| compound | space group | functional | formation energy [eV per atom] |
|---|---|---|---|
| Sc6Mn3Ni6Ir2Ga | P-3m1 | r2SCAN | -0.56 |
| NbF | C2/m | r2SCAN | -2.04 |
| BiAu7Cr | Pm | r2SCAN | -0.03 |
| LaIn3O6 | Cmcm | r2SCAN | -2.24 |
| CuGe3 | R-3m | r2SCAN | 0.04 |
| Na2BaSnTe4 | I-42m | r2SCAN+rVV10 | -1.04 |
| Ta6GeBi | P-1 | r2SCAN | -0.12 |
| Au3Mn2Si | Cmcm | r2SCAN | -0.20 |
| Hf3B | Cmcm | r2SCAN | -0.28 |
| CaLaMnC2 | Pnma | r2SCAN | -0.14 |
| InCoBaO4 | Pna2_1 | r2SCAN+U | -1.90 |
| Sn3S5 | Pnma | r2SCAN+rVV10 | -0.49 |